RuIr [P4/mmm] (lattice fixed to that of NbIr) was studied in DFT-PBEsol, where its mean distance to the nearest neighbour equals 2.785 Å and its mean distance from the Ru site to its 12 nearest neighbours equals 2.804 Å. Within DFT-PBEsol, MoRh3 [P-6m2] is found to have a resistivity times mean free path, ρλ (in the basal plane) of 5.200 10⁻¹⁶ Ω m² and a resistivity times mean free path, ρλ (along c) of 11.66 10⁻¹⁶ Ω m².